Q: What does r²SCAN give for SbSeO (I4/mmm) (on the lattice of BiSeO)?
A: The wavenumber of the lowest-lying optical phonon at the Brillouin zone centre (negative if imaginary) is -163.8 1/cm.